Computed values

Q: What does r2SCAN give for substitutional hafnium on the nickel site in infinite-layer NiLaO2 (1 in 8) (remark: doubtful)?
A: The density of states within about 0.4 eV of the Fermi energy is 0.146 states/eV per atom and the cell spin magnetic moment is 7.272 Bohr magnetons.

Task: estimate the r2SCAN result for substitutional selenium on the tellurium site in ZnY6Te2 in P-62m, no. 189 (1 in 6).
Answer: density of states within about 0.4 eV of the Fermi energy 1.167 states/eV per atom

Task: estimate the HSE06 result for a neutral tantalum-on-molybdenum antisite defect in MoTa7 in P2/m, no. 10 (32-atom cell).
Answer: density of states within about 0.4 eV of the Fermi energy 0.970 states/eV per atom

Q: What does r2SCAN give for Os substituting for Fe in Nb2V3Fe in R-3m (1 in 4)?
A: The density of states within about 0.4 eV of the Fermi energy is 0.919 states/eV per atom.

Q: What does r2SCAN give for Pb substituting for Zr in ZrTe in P-6m2 (1 in 18)?
A: The density of states within about 0.4 eV of the Fermi energy is 0.319 states/eV per atom.

Q: What does PBEsol give for substitutional rhenium on the manganese site in G-phase Al12Mn (1 in 4)?
A: The density of states within about 0.4 eV of the Fermi energy is 0.295 states/eV per atom.

Task: estimate the HSEsol result for substitutional antimony on the magnesium site in MoLa2MgO6 in C2/m, no. 12 (1 in 4).
Answer: density of states within about 0.4 eV of the Fermi energy 0.014 states/eV per atom, cell spin magnetic moment 9 Bohr magnetons and largest local spin magnetic moment μ_spin 1.711 Bohr magnetons

Task: estimate the r2SCAN result for Cr substituting for Zr in rock-salt ZrN in Fm-3m (6.25% Cr).
Answer: density of states within about 0.4 eV of the Fermi energy 0.344 states/eV per atom, spin polarisation near the Fermi level 9.55 % and largest local spin magnetic moment μ_spin 2.550 Bohr magnetons

Task: estimate the r²SCAN+D3(BJ) result for Y2Nb2C3 in P-1.
Answer: density of states within about 0.4 eV of the Fermi energy 0.417 states/eV per atom

Q: What does SCAN give for GaSn15Si12Ge20 in P1?
A: The density of states within about 0.4 eV of the Fermi energy is 0.097 states/eV per atom.

Task: estimate the HSE06 result for substitutional iron on the cobalt site in CoHf2Ge2 in Cmmm, no. 65 (1 in 6).
Answer: density of states within about 0.4 eV of the Fermi energy 0.221 states/eV per atom, spin polarisation near the Fermi level 14.11 %, cell spin magnetic moment 11.46 Bohr magnetons and largest local spin magnetic moment μ_spin 2.788 Bohr magnetons

Task: estimate the r²SCAN+SOC result for Y6Bi3TeSe2 in C2/m.
Answer: density of states within about 0.4 eV of the Fermi energy 0.421 states/eV per atom